crystal & space group & system & theory & remark & result \\
\hline
ScInSe2 & P63/mmc & -1% biaxial strain in the (0001) plane & DFT-HSE06 & - & lowest zone-center optical phonon frequency (negative if imaginary) 36.24 cm⁻¹ \\
LuCo$_{2}$Ge$_{2}$ & I4/mmm, tetragonal & +1.5% uniaxial strain along [001] & DFT-HSE06 & without LO-TO splitting & highest optical phonon frequency at Γ 325 cm⁻¹ \\
ordered Hf$_{0.5}$Zr$_{0.5}$S$_{1.5}$Se$_{0.5}$ & Cm, monoclinic & - & r2SCAN+D3(BJ)-ATM & - & theoretical lowest direct band-gap energy E$_{dir}$ 1.138 eV \\
MgSnAs$_{2}$ & Pna2$_{1}$, orthorhombic & on the lattice of MgGeAs2 & DFT-r2SCAN & - & lowest zone-center optical phonon frequency (negative if imaginary) 32.62 cm⁻¹ \\